F on N's site with added H near the interface of Al2O3 on GaN(0001), 6.2 Å deep in GaN, interface 1, Ga-face (0001) GaN/Al<sub>2</sub>O<sub>3</sub>; r²SCAN (remark: one site in one model; not checked against measurements); H dissociation energy to an interstitial site 5.1 Å into GaN, E<sub>F</sub> at E<sub>V</sub> of GaN (positive if bound) -0.60 eV; binding energy of H (positive for bound) referenced to the H interstitial 5.1 Å deep in GaN, E<sub>F</sub> at midgap of GaN 0.30 eV; energy to release H into an interstitial site 5.1 Å into GaN, Fermi level at the GaN conduction-band minimum 1.78 eV